Computed values

reaction MoO2(acac)2* → MoO2(acac)* + acac* on Mo(321) precovered with 16.2 B per nm², 1.67 nm² cell, acac: acetylacetonate
functional: harmonic transition-state theory on rev-vdW-DF2
remark: this method missed its lab check on clean surfaces' barriers; the barrier may be too high, as the path starts above the reactants' lowest state; may be too fast, as any rise to the separated fragments isn't counted
lg(k_fwd/s⁻¹) at 200 °C: -2.6
lg(k_fwd/s⁻¹) at 300 °C: 0.0
lg(k_fwd/s⁻¹) at 400 °C: 1.8
common logarithm of the reaction probability per molecule striking the surface from the gas at 300 °C: 0.0